Calculated properties

tetragonal Fe2MgO14Sr6W [P4, tetragonal]
functional: r2SCAN+U
remark: the crystal is unstable
decomposition energy per O2 released: 1.57 eV per molecule

PaVO5 [P21/c]
functional: r2SCAN
decomposition energy per O2 released: 3.84 eV per molecule
first-step weight loss due to O2 release: 1.5 %